Computed values

SnIn4C2S (space group P-6m2) was studied in TM, where its volume equals 18.0 Å³/atom.
MnPtGa2 (space group P4/mmm) was studied in DFT (PBEsol) (remark: not the ground state; without LO-TO splitting), where its top optical phonon equals 241 cm-1.
post-aragonite calcium carbonate (space group Pmmn) (at p = 2 GPa) was studied in rSCAN (remark: doubtful), where its mean electron mass equals 1.78 m_e.
ordered In0.8Al0.1Ga0.1As (space group Cm) (uniaxial strain ε = -2% along [010]) was studied in PET-OMAD-S (machine-learned potential), where its volume equals 26.9 Å³/atom.